compound, space group, case, method, remark, result
beta-USi₂, P6/mmm, -, WC, -, calculated E_gap 0.00 eV
La₃CoGa₅, P6̄2m, -, DFT (r2SCAN), -, average DOS within approximately ±0.2 eV of the Fermi level 0.602 states/eV per atom
Ag2SnS2Te, Cmc21, +0.5% uniaxial strain along [100], AM05, -, strain energy Es 0.087 meV atom⁻¹; uniaxial tensile stress (negative in compression) 0.198 GPa
In₂SnP, P6₃/mmc, -, DFT-PBEsol, -, bulk modulus B0 56 GPa
NbO, Pm3̄m, -1.5% axial strain in the [111] direction, DFT-PBEsol, -, average DOS within approximately ±0.2 eV of the Fermi level 0.377 states/eV per atom; strain energy Es 2.680 meV atom⁻¹; uniaxial tensile stress (negative in compression) -4.664 GPa
Cu2AlBO4, I-4, -, DFT-PBEsol, -, calculated E_gap 0.15 eV
CdNi2Al, P4/mmm, -, WC, -, average DOS within approximately ±0.2 eV of the Fermi level 0.542 states/eV per atom; avg. Fermi velocity vF 5.220 10⁵ m/s
Ti₄CuNi, P4/mmm, at 8 GPa, HISS, -, volume 14.1 A^3/atom
CaGeTe₂, P4/mmm, -, hybrid DFT (HSE06), -, volume 29.7 A^3/atom
BaNdV₂O₅, P4/mmm, constrained to the BaNdMn₂O₅ lattice, MS-B86bl, doubtful, average DOS within approximately ±0.2 eV of the Fermi level 0.894 states/eV per atom; spin polarization near EF 82.86 %
C₈H₁₀N₂O₃, Cc, at 4 GPa, DD-r²SCANH, -, calculated minimum direct band gap 4.509 eV
LiAgPb₂Te₂F₂, P4̄m2, -, hybrid DFT (HSE06), -, calculated minimum direct band gap 1.956 eV